First-principles data

formula & symmetry & case & functional & result \\
\hline
Ba$_5$CaMg$_4$(101) slab & P4/mmm & 12.6 Å film & LDA & work function 1.43 eV \\
TiAgIn & P6$_3$/mmc & - & PBEsol & bulk modulus 112 GPa \\
Ge11C & C2 & - & HSE06 & calculated band gap 0.55 eV \\
Zn$_6$S$_5$Te(100) slab & C2 & 5.8 Å film & HSE06 & calculated smallest direct gap 2.925 eV \\